nitrogen-vacancy–oxygen complex near the interface of Si3N4-capped polar Al0.25Ga0.75N, interface 1: metal-face Al0.25Ga0.75N(0001)/Si3N4, 3.9 Å into Al0.25Ga0.75N; HISS (remark: one site in one model; the same calculation in HSE06 missed its lab check); ε(+1/-1) − E_VBM, Al0.25Ga0.75N: 4.37 eV